formula, symmetry, functional, share of polar phonons in the pure crystal's scattering of electrons at 900 K [%], ratio of the best axis's peak power factor with electrons at 900 K by AMSET to the worst axis's at that doping, peak power factor with electrons at 900 K by AMSET along the best axis [μW/(cm K²)], conductivity with 10¹⁹ electrons per cm³ at 900 K by AMSET [S/cm], mobility with 10¹⁹ electrons per cm³ at 900 K by AMSET [cm²/(V s)]
Se4SnZr, "Imm2, #44", "AMSET without the carriers' screening of phonons (r2SCAN's bands fitted to HSE06's, with spin-orbit coupling)", 80, 219.0, 76.3, 14, 9
niningerite (MgS), -, "AMSET without the carriers' screening of phonons (r2SCAN's bands fitted to HSE06's, with spin-orbit coupling)", 98, 1.0, 8.7, 19, 12